Task: estimate the HSE06 (relaxed in HSE06) result for interstitial H in amorphous InGaZnO4 of low density (5.53 g/cm³) (remark: a learned potential made the glass; not checked against measurements; the RPA puts such levels lower in energy; some of its traps are shallow in r2SCAN, and may ionise in a larger cell).
Answer: σ of ε(+1/-1) over sites, after any downhill hop at each charge 0.19 eV